First-principles data

formula & space group & case & functional & remark & formation energy [eV per atom] \\
\hline
Rb2IrF6 & P-3m1 & - & vdW-DF-C09 & doubtful: it includes the strain energy of another functional's geometry & -2.42 \\
PbSnO$_{2}$ & P4/nmm, no. 129 & - & DFT (LDA) & doubtful: it includes the strain energy of another functional's geometry & -1.37 \\
GeSb$_{2}$Se$_{2}$Te$_{2}$ & R3m, no. 160 & - & PET-MAD-S 1.6 (machine-learned potential) & - & 0.03 \\
ordered Hf$_{0.5}$Zr$_{0.5}$O$_{2}$ & I$\bar{4}$m2, no. 119 & - & DFT-PBEsol & - & -3.58 \\
ordered ZrS$_{0.5}$Se$_{1.5}$ & - & two-dimensional structure & DFT (LDA) & - & -1.23 \\
NbSi$_{7}$C$_{8}$ & R3m, no. 160 & - & SevenNet-l3i5 (machine-learned potential) & - & -0.18 \\
Sn$_{3}$N$_{4}$ & I$\bar{4}$3d, no. 220 & - & DFT-PBEsol & - & 0.21 \\
Sr$_{4}$MgTi$_{3}$O$_{10}$ & Cm, no. 8 & - & DFT-PBEsol & - & -2.97 \\
YAl$_{3}$N$_{4}$ & Pmmm, no. 47 & - & DFT-PBE & doubtful: it includes the strain energy of another functional's geometry & -1.04 \\
λ-Fe$_{2}$W & - & - & DFT-PBE & doubtful: it includes the strain energy of another functional's geometry & 0.00 \\
Sm$_{2}$Mn$_{3}$Si$_{6}$ & Amm2, no. 38 & - & DFT-PBE & - & -0.38 \\
Cs$_{2}$PdAuF$_{6}$ & Fm$\bar{3}$m, no. 225 & - & PET-MAD-S 1.6 (machine-learned potential) & - & -2.01 \\
BeMgO$_{2}$ & P3m1, no. 156 & - & DFT-PBE & - & -2.53 \\
GaPb3 & Fm-3m & - & DFT-r2SCAN & - & 0.13 \\
Al$_{4}$PAs$_{2}$Sb & Cm, no. 8 & - & PET-MAD-S 1.6+D3(BJ) (machine-learned potential) & - & -0.49 \\
ordered InSe$_{0.75}$S$_{0.25}$ & P$\bar{3}$m1, no. 164 & P-3m1 order with 17% unlike pairs & PET-OMAD-S+D3(BJ) (machine-learned potential) & - & -0.46 \\
InB2N3 & P3m1 & - & PET-MAD-S 1.6 (machine-learned potential) & doubtful: it includes the strain energy of another functional's geometry & -0.08 \\
MnFeNi$_{2}$ & Pmmm, no. 47 & - & PET-OMat-S (machine-learned potential) & - & -0.03 \\
Mg$_{6}$S$_{3}$Se$_{2}$Te & P4/mmm, no. 123 & - & DFT-PBEsol & doubtful: it includes the strain energy of another functional's geometry & -1.28 \\
In$_{2}$GaAlSe$_{6}$ & P$\bar{6}$m2, no. 187 & - & DFT-PBE & - & -0.47 \\
ordered MoS$_{1.75}$Se$_{0.25}$ & P3m1, no. 156 & - & DFT (LDA) & doubtful: it includes the strain energy of another functional's geometry & -1.12 \\
AgInFe4O8 & F-43m & - & DFT (LDA) & not the ground state; doubtful: it includes the strain energy of another functional's geometry & -1.31 \\
CdSnO$_{2}$ & P4mm, no. 99 & - & MACE-MPA-0 (machine-learned potential) & doubtful: it includes the strain energy of another functional's geometry & -1.11 \\
InSbS2 & P-6m2 & - & DFT-PBEsol & - & -0.06 \\